First-principles data

Lu1 N2 Ta1 (space group #194) by LDA -> theoretical band gap 0.00 eV